CdHgZn2Se4 [P3m1, trigonal], ε_biax = +3% in the (0001) plane by PBEsol -> cell volume per atom 26.4 Å³/atom
K2TaNbO6 [R3m, rhombohedral] by SevenNet-l3i5 (machine-learned potential) -> cell volume per atom 13.4 Å³/atom
Li5PS4Cl2 [Amm2, orthorhombic] by rev-vdW-DF2 -> cell volume per atom 18.5 Å³/atom
Hg2SeTe [R3m, rhombohedral] by optB88-vdW -> cell volume per atom 34.3 Å³/atom
Cd2HgSeTe2 [I-4m2, tetragonal] by PET-OMAD-S (machine-learned potential) -> cell volume per atom 32.2 Å³/atom
In2PAs [Cm, monoclinic] by PET-OMat-S (machine-learned potential) -> cell volume per atom 28.0 Å³/atom
Zn2SSe [P3m1], +1% biaxial strain in the (11-20) plane by PET-OMat-S (machine-learned potential) -> cell volume per atom 22.2 Å³/atom
Ba2Sn2O5Te [I422, tetragonal], P = 2 GPa by MACE-MPA-0 (machine-learned potential) -> cell volume per atom 18.4 Å³/atom